First-principles data

TASK predicts that interstitial-type O defect near the boundary of non-crystalline HfO2 on non-crystalline In3GaZn2O8 (4.3 Å into the amorphous In3GaZn2O8 from interface 2, bonded to 2 In + 2 Zn at charge +2, bonded to 3 In + 1 Zn at charge -2) (remark: one site in one model; includes a wider rearrangement of the stack; the defect moves or rebonds away from this site; not converged with the cell's size; the same calculation in HSE06 missed its lab check) has an effective correlation energy U for defect charge q = 0 of 0.19 eV. PBEsol on r²SCAN geometries predicts that an extra Pt atom in amorphous Ti35Al15N50 (relaxed from the largest voids, mean over sites) (remark: not checked against measurements; a learned potential made the glass; the glass settled further at some sites) has a formation energy in the Pt-rich limit (bulk Pt reference) of 0.10 eV. r²SCAN on HSE06 geometries gives S on N's site next to Ti on Al's site in wurtzite AlN (P63mc) (charge +1, spin 1/2, about Cs symmetry, nucleus: Ti with 4 N at 1.91 to 2.38 Å and 1 S at 2.36 Å, part of the defect and with the most spin) (remark: transition-metal guests' couplings missed their lab check; much of the isotropic part may be the PAW potential's error; the orbital term is left out, and may be large; in a test radical the isotropic part was over 25% off the all-electron value) an isotropic hyperfine parameter a for ⁴⁷Ti of 24.2 MHz. r2SCAN meta-GGA gives Ti on Hf's site next to interstitial H in monoclinic HfO2 (P21/c) (net spin 0 μB at charge +1 and 1 μB at charge 0, in a metastable form at charge +1) (remark: such barriers missed their lab check, and real ones can be far lower) an electron capture barrier E_b (classical, CCD, initial charge state q = +1) of 0.19 eV and a non-radiative electron-capture barrier by Marcus theory, starting from charge state +1 of 0.17 eV. r2SCAN meta-GGA gives an O atom (bonded to 2 In and 1 Ga; to 3 In and 1 Ga without the defect; 2.50 Å from the defect) at an O vacancy holding one H (charge -1; as H on metal; the missing O was bonded to 3 In and 1 Zn; nearest metals Zn at 1.7 Å, In at 1.9 Å, In at 2.0 Å, In at 2.4 Å and Ga at 3.7 Å) in amorphous In-Ga-Zn oxide (In:Ga:Zn = 2:1:1) (remark: such values missed their lab check; a learned potential made the glass; it may ionize in a larger cell; metals trap two of the electrons, and in HSE06 such forms are almost never as stable as charge +1) a ¹⁷O quadrupolar coupling constant C_Q of 4.81 MHz and a η_Q of 0.46. DD-r²SCAN predicts that Zr on Al's site next to interstitial H in alpha-Al2O3 (R-3c) (in its lowest form at each charge) (remark: not checked against measurements) has a lowest principal value of the force dipole tensor at defect charge q = 0 (positive when it dilates the crystal) of 15.2 eV, a median of the three elastic dipole tensor eigenvalues for the defect with charge 0 (positive when the crystal tends to expand) of 27.0 eV and a largest principal value of the elastic dipole tensor in charge state 0 (positive for lattice expansion) of 27.0 eV. r²SCAN+rVV10 gives a free-standing (010) film of 6 cation layers cut from polar orthorhombic (Pca21) ZrO2 (polar axis c, with 2 HF taken up on each face per 27 Å² cell) (remark: not checked against measurements; sensitive to the arrangement of H; the k-mesh can miss a band edge) a mean ionization potential (IP) of the top and bottom surfaces of 7.96 eV and an EA (average of both surfaces) of 3.46 eV. RPBE on r²SCAN+rVV10 geometries gives an orthorhombic (Pca2_1) Hf0.5Zr0.5O2(001) ferroelectric capacitor with W(110) electrodes at zero bias (8 cation planes thick, ordered alloy, bcc W strained to fit the film, abrupt single-domain model, polarization counted from cubic fluorite, with La in place of all the outermost cations and 1/2 O removed for each outermost cation at its top interface, at the bottom electrode) (remark: the same calculation in r2SCAN+rVV10 missed its lab check; includes any change in the interface's bonding) an n-type Schottky barrier for P away from the electrode relative to P toward it of -0.45 eV. HSE06 hybrid DFT predicts that the point defect K_Al in monoclinic ordered Sc0.125Al0.875N (Cm) (an ordered alloy, on the 2a site with 4 N neighbours at a mean 1.91 Å, with the pure elements as reservoirs) (remark: a lower state may be missing; not checked against measurements) has a ΔH_f (E_F = E_VBM + E_g/2) of 7.28 eV, a lowest-formation-energy charge state at midgap of -2 e, a defect formation energy at the valence band maximum (q = 0) of 9.00 eV, a defect formation energy at the valence band maximum (q = -1) of 10.51 eV and a defect formation energy at the valence band maximum (q = -2) of 12.62 eV. r²SCAN+rVV10 predicts that a single Pt adatom on Si(100)-(2×1), with one H on each dimer atom (remark: this method missed its lab check on barriers; the adatom is metastable, as it's lower once it enters or rearranges the surface; it may sink or react before it hops) has an E_d (hopping, easiest direction) of 0.350 eV and a ΔE_hop, second easiest direction of 0.821 eV. ωB97X-D3(BJ) gives the entrance-channel complex of the protolysis RhCl3(g) + CH3C(O)OH(g) → Rh(CH3C(O)O)Cl2(g) + HCl(g) (singlet) a sum of Hirshfeld charges on the atoms of the first reactant of -0.15 e. HSE06 hybrid DFT gives Mo migration by the interstitial mechanism in zinc-blende GaAs (F-43m) (path: the lowest for long-range travel, charge +2) (remark: a change of spin could lower the barrier) a diffusion energy barrier of 1.48 eV. ωB97M-V//ωB97X-D3(BJ) predicts that the gas-phase protolysis ReCl5 + N2H4 → Re(NH2NH)Cl4 + HCl has an Eckart transmission coefficient for the highest-energy transition state at 100 °C of 1, an Eckart transmission coefficient for the highest-energy transition state at 200 °C of 1, an Eckart transmission coefficient for the highest-energy transition state at 300 °C of 1 and an Eckart transmission coefficient for the highest-energy transition state at 400 °C of 1. DD-PBE0 on HSE06 geometries predicts that the point defect S_C in 4H-carborundum (P63mc) (4H polytype, charge +1, spin 1/2, on the hexagonal site of C, about Cs symmetry, nucleus: Si with 4 C at 1.88 to 1.90 Å, 2.72 Å from the atom with the most spin) (remark: the isotropic part lacks core polarization) has a Si-29 contact hyperfine constant of 4.25 MHz and a ²⁹Si anisotropic hyperfine parameter b (with A∥ = a + 2b) of -2.11 MHz. optB86b-vdW on r²SCAN geometries predicts that the point defect Zn_Ta in hexagonal tantalum diboride (TaB2) (P6/mmm) (remark: not checked against measurements) has a solution energy of Zn relative to bulk Zn and bulk Ta of 2.71 eV. r2SCAN meta-GGA predicts that Si dangling bond back-bonded to two Si and one O near the HfO2/Si(001) interface (0.4 Å into the Si from interface 1, the upper (001) face of Si against HfO2, total charge 0, reaction: Si-H + NH3 → Si-NH2 + H2) (remark: one path at one site in one model; not checked against measurements) has an energy of the reaction's starting structure, taking the isolated uncharged passivated site plus NH3 in vacuum as zero of 0.18 eV and a transition-state energy E_TS referenced to the isolated neutral passivated dangling bond and NH3(g) of 1.66 eV. HSE06-D3(BJ) on r²SCAN+rVV10 geometries predicts that HfSSe (S-Hf-Se from the top) on GaSe in the AbbA CaB stacking (sites lettered from the bottom, anions in capitals, strained to a common lattice) (remark: not checked against measurements; sensitive to the layer spacing, which this method didn't relax) has an E_rel vs. AbbA BcA stacking of 14.19 meV per unit cell. ωB97M-V//ωB97X-D3(BJ) predicts that the gas-phase reaction WF6 + Si(OOH)(OSiH3)3 → W(OOSi(OSiH3)3)F5 + HF (second reactant: a molecular model of a hydroperoxide; surface modeled: silica) has an Eckart transmission coefficient for the highest-energy transition state at 100 °C of 1. r²SCAN+rVV10 gives NF3 over fluorinated rutile SnO2(110) bearing F at 4.7 nm⁻² in terminal and 4.7 nm⁻² in bridging sites (coverage 0.78 per nm², intact) a surface deformation energy of 0.00 eV, a deformation energy of the adsorbate of 0.00 eV, an interaction energy between the distorted adsorbate and distorted surface of -0.26 eV, a nonlocal correlation contribution to the adsorption energy (dispersion) of -0.17 eV, a change in zero-point energy upon adsorption of 0.02 eV and a harmonic wavenumber of the highest-frequency adsorbate mode of 1039 cm⁻¹. r2SCAN meta-GGA gives rutile GeO2 (P42/mnm) doped with Ti on 2.08% of the Ge sites (7.5×10²⁰ cm⁻³) (periodic array of neutral dopants, at the undoped r2SCAN lattice, no spin-orbit coupling) (remark: not checked against measurements) an electron–dopant scattering potential (rms matrix element × cell volume) for states 0.62 Å⁻¹ apart and 1.07 eV from the band edge of 55 eV Å³. r²SCAN with a full core hole predicts that an O atom (neighbours Ga at 1.83 Å (which has 4 O), Ga at 1.84 Å (5 O), Zn at 2.03 Å (5 O)) in amorphous Ga-Zn oxide (Ga:Zn = 5:1) (defect-free, quenched sample 4, rearranged to a lower form, 1 eV broadening, energy scale calibrated to ZnO's measured peak) (remark: not checked against measurements; a learned potential made the glass) has an oxygen K-edge photoabsorption cross section at peak 1 of 3 of 1.27 Mb, an absolute height of the 2nd of 3 peaks in the oxygen K-edge absorption spectrum of 0.89 Mb and a maximum cross-section of the 3rd of 3 peaks in the O K-edge absorption spectrum of 0.95 Mb. harmonic transition-state theory on RPBE//rev-vdW-DF2 gives the SiBr* + H* -> HBr* + Si* step on the W(110) slab (remark: only an estimate, as no saddle converged) a 200 °C forward rate constant per site at unit coverages, log10(k/s⁻¹) of -9.7, a 300 °C forward rate constant per site at unit coverages, log10(k/s⁻¹) of -5.6, a 400 °C forward rate constant per site at unit coverages, log10(k/s⁻¹) of -2.7 and a log₁₀(k_−1/s⁻¹), reverse step, per site with θ = 1 for each reacting adsorbate, T = 300 °C of 9.5. HSE06 on r²SCAN+rVV10 geometries predicts that Al0.67Sc0.33N:Y (16.7 cat%), layered hexagonal structure with the layers fixed flat (clamped to the wurtzite phase's (0001) plane at +2% biaxial strain, one quasi-random Al24Sc16Y8N48 cell) (remark: not checked against measurements) has an energy difference from the wurtzite film, E − E_film(wurtzite) of 93.4 meV per formula unit. PBEsol ΔSCF on r²SCAN+rVV10 geometries gives a surface O atom (bonded to Zn, and to C of the adsorbate; accepting an H bond from O; 0.7 Å above the adsorbate-free surface's top heavy atom) beside reacted HCOOH (split into OH (on Zn) and CHO (on O and Zn)) on hydroxylated wurtzite ZnO(0001), with 5.6 bridging OH per nm² (coverage 0.92 per nm²) (remark: the slab has an unscreened polarization field; the slab's own field lowers the top's lines by roughly 0.2 eV against the substrate's; other products may be lower) an O 1s core ionization energy (relative to the vacuum level of the surface with no adsorbate, calibrated using one experimental peak) of 535.74 eV and a XPS chemical shift of O 1s from the substrate component of 2.21 eV. r2SCAN meta-GGA predicts that Hf_Ge-doped rutile-type GeO2 (P42/mnm) at 6.25% Ge-site occupancy (2.2×10^21 cm^-3) (periodic array of neutral dopants, at the undoped r2SCAN lattice, site symmetry mmm) (remark: not checked against measurements) has a mean radius R_1 of the first coordination shell of Hf of 2.014 angstrom, a smallest interatomic separation between Hf and its nearest neighbors (NN) of 2.010 angstrom, a maximum nearest-neighbor (NN) distance d_max of Hf of 2.022 angstrom, a Hf displacement from the substitutional site of 0.00 angstrom and an average nearest-neighbor distance of the replaced atom in the undoped crystal of 1.888 angstrom. ωB97M-V//ωB97X-D3(BJ) gives the gas-phase dissociation NbF5(PMe3)⁺ (in loosely held pieces) → NbF5⁺ + PMe3 (remark: not checked against measurements) a 0 K dissociation energy of 5.74 eV. harmonic transition-state theory on rev-vdW-DF2 predicts that the reaction Ru(CH2CHCHCH2)(PhEt)* → Ru(CH2CHCHCH)(PhEt)* + H* on Ru(0001) precovered with 7.5 O per nm² (1.59 nm² cell, PhEt: ethylbenzene) (remark: this method missed its lab check on clean surfaces' barriers; the barrier may be far too high, as the path may not begin at the reactant's lowest pose; may be too fast, as any rise to the separated fragments isn't counted) has a log10 of the reactive sticking coefficient at 300 °C, neglecting site blocking by the layer of 0.0. r²SCAN+rVV10 gives the etch step (*O)SiF3 + H(g) → *OH + SiF3(g) (H• breaking the last Si-O back bond, from the O side; once the site has reacted with 2 HF) on F-covered amorphous SiO2 (4.1 F atoms/nm²) (at a site where one Si atom starts bonded to F at 1.56, F at 1.57, F at 1.57, O at 1.60 Å, 1.45 nm² cell) (remark: one patch of a glass that a learned potential made; one site of one small amorphous model; the surface is metastable, as it has a lower form) a length of the O–H bond formed in the reaction, in the product geometry of 0.97 angstrom. LC-ωPBE-D3(BJ)/SMD//B3LYP-D4 predicts that the wet-etch step in which aqueous F⁻ breaks the Si-O bond of the SiO2 cluster model SiF3-OSiH3 (2 further explicit waters, etchant at 1 mol/L, associative path) (remark: this method missed its lab check) has a Gibbs free energy of the first intermediate (adduct) relative to the separated reactants at 25 °C of -39.9 kJ mol⁻¹, a Gibbs energy of the Si–O bond-forming transition state (TS2) at 25 °C measured from the reactants at infinite separation of -19.9 kJ mol⁻¹, a G_rel of intermediate 2 (adduct, 25 °C, reference: reactants at infinite separation) of -28.0 kJ mol⁻¹, a Gibbs energy ΔG of transition state 3 (involving 2 hydrogen transfers) at 25 °C referenced to the reactants at infinite separation of 3.9 kJ mol⁻¹, a ΔG(INT3, adduct) vs. separated reactants at 25 °C of -9.1 kJ mol⁻¹ and a ΔG(TS4) vs. separated reactants (Si–O cleavage, 25 °C) of -6.1 kJ mol⁻¹. HSE06 on r²SCAN geometries predicts that a Zn atom (bonded to 4 O; 3.32 Å from the defect) at an O vacancy holding one H (charge +1; as H on metal; the missing O was bonded to 3 In and 1 Zn; nearest metals In at 2.1 Å, In at 2.2 Å, In at 2.6 Å, Zn at 3.3 Å and In at 3.4 Å) in non-crystalline In-Zn oxide of metal composition In:Zn = 5:1 (remark: such values missed their lab check; a learned potential made the glass) has a QCC C_Q for Zn-67 of 36.7 MHz. binary-encounter-Bethe (BEB) theory on G0W0 levels//ωB97X-D3(BJ) gives gaseous BCl2(dmae) (name: dichloro(2-dimethylaminoethoxy)borane) (remark: not checked against measurements) an electron energy at which the ionization cross section peaks of 75 eV. r²SCAN+rVV10 predicts that a bilayer of GaSe-type Ga2SSe (S-Ga-Ga-Se from the bottom) on H-MoTe2 with its upper layer shifted 5/6 of the cell's long diagonal from AbA AccA stacking (sites lettered from the bottom, anions in capitals, strained to a common lattice, AbA BaaB is at 1/3) (remark: not checked against measurements) has an energy relative to AbA BaaB stacking of 47.87 meV per unit cell, a vdW gap d_vdW (atomic plane to atomic plane) of 3.773 angstrom and a Δφ (electrostatic potential in vacuum, above minus below) of 247.0 mV.